Computed values

| Formula | Symmetry | Case | Method | Remark | Result |
|---|---|---|---|---|---|
| diamond cubic Si | Fd-3m | Te on Si's site next to Te on Si's site, net spin 1 μB at charge +1 and 0 μB at charge 0 | r²SCAN + one-dimensional multiphonon theory with HSE06 coupling | depends on the cell's size; other routes probably dominate; such values missed their lab check badly, and real capture can be far faster | electron capture cross section by direct multiphonon emission at room temperature for the defect in charge state +1 6.1e-14 cm² |
| cubic yttrium oxide | - | Ge replacing Y (GeY), on the Y site with 6 O neighbours at a mean 2.28 Å, net spin 1 μB at charge 0 and 0 μB at charge -1 | r²SCAN + one-dimensional multiphonon theory with HSE06 coupling | one charge is never the lowest (negative U); one vibration describes it poorly; the host also self-traps holes; other routes probably dominate; such values missed their lab check badly, and real capture can be far faster | direct multiphonon-emission cross section for valence-band hole capture at room temperature, q = -1 2.5e-17 cm² |
| α-quartz silica | No. 154 | complex formed by P replacing Si and B replacing Si (PSi–BSi), net spin 1 μB at charge -1 and 0 μB at charge -2, in a metastable form at charge -1 | HSE06 + one-dimensional multiphonon theory | one charge is never the lowest (negative U); the pair isn't bound at some charges; one vibration describes it poorly; the repulsion is overstated; such values missed their lab check badly, and real capture can be far faster | electron capture cross section by direct multiphonon emission at room temperature for the defect in charge state -1 3.5e-21 cm²; electron capture cross section by direct multiphonon emission at 150 K for the defect in charge state -1 1.7e-23 cm²; electron capture cross section by direct multiphonon emission at 450 K for the defect in charge state -1 4.8e-20 cm²; direct multiphonon rate coefficient for electron capture at room temperature into the defect with initial charge q = -1 5.8e-14 cm³/s; thermal activation energy of σn near 300 K, electron capture at q = -1 0.18 eV |
| rutile SnO2 | P42/mnm | Cr on Sn's site, net spin 2 μB at charge +2 and 1 μB at charge +1 | HISS + one-dimensional multiphonon theory with HSE06 coupling | the spin is unsure; such values missed their lab check badly, and real capture can be far faster | direct multiphonon-emission cross section for valence-band hole capture at room temperature, q = +1 1.2e-17 cm² |
| wurtzite aluminum nitride | - | Be replacing Al (BeAl), net spin 1 μB at charge 0 and 0 μB at charge -1 | HSE06 + one-dimensional multiphonon theory | from an extrapolated curve; near or past the s-wave limit, so it only shows fast capture; such values missed their lab check badly, and real capture can be far faster | direct multiphonon-emission cross section for valence-band hole capture at room temperature, q = -1 2.4e-12 cm²; direct multiphonon-emission cross section for valence-band hole capture at 150 K, q = -1 5.1e-12 cm²; direct multiphonon-emission cross section for valence-band hole capture at 450 K, q = -1 1.5e-12 cm²; hole capture coefficient Cp at room temperature by direct multiphonon capture, initial charge state -1 2.3e-05 cm³/s; activation energy of the hole capture cross section near 300 K for charge state -1 -0.03 eV |
| rutile (titanium dioxide) | - | Os replacing Ti (OsTi), net spin 0 μB at charge +4 and 1 μB at charge +3 | HISS + one-dimensional multiphonon theory with HSE06 coupling | an unsure charge correction; depends on the cell's size; the host also self-traps holes; other routes probably dominate; such values missed their lab check badly, and real capture can be far faster | direct multiphonon-emission cross section for valence-band hole capture at room temperature, q = +3 1e-18 cm² |
| monoclinic hafnium oxide | No. 14 | complex formed by an O monovacancy and Si replacing Hf (VO–SiHf), on the O site with 3 Hf neighbours at a mean 2.08 Å, net spin 0 μB at charge +2 and 1 μB at charge +1 | HISS + one-dimensional multiphonon theory with HSE06 coupling | one charge is never the lowest (negative U); from an extrapolated curve; other routes probably dominate; such values missed their lab check badly, and real capture can be far faster | electron capture cross section by direct multiphonon emission at room temperature for the defect in charge state +2 2.5e-15 cm² |
| IGZO (InGaZnO4) | No. 10 | complex formed by an interstitial F atom and W replacing In (F_i–W_In), with its cations ordered, on the In site with 6 O neighbours at a mean 2.19 Å, net spin 0 μB at charge +2 and 1 μB at charge +1, in a metastable form at charge +1 | DD-r²SCAN + one-dimensional multiphonon theory with HSE06 coupling | from an extrapolated curve; near or past the s-wave limit, so it only shows fast capture; such values missed their lab check badly, and real capture can be far faster | electron capture cross section by direct multiphonon emission at room temperature for the defect in charge state +2 2.2e-13 cm² |